Simulation summary

RuAl(110) (clean surface), surface Ru atom (bonded to 6 Al and 4 Ru, and to C and O of the adsorbate; 0.1 Å above the adsorbate-free surface's top heavy atom; one of 3 alike) beside intact adsorbed dicobalt hexacarbonyl tert-butylacetylene, at a coverage of 1.00/nm² by PBEsol ΔSCF on r2SCAN+rVV10 geometries (remark: its lab check passed, but had no case like this; at best metastable, as a reacted form is lower) -> XPS chemical shift of Ru 3d5/2 from the substrate component 0.29 eV